Formula; Space group; Method; E_f [eV atom⁻¹]
RuBe3; P63/mmc, no. 194; GGA-PBE; -0.31
Ba4CoTi3O11; I4mm, no. 107; r2SCAN meta-GGA; -3.08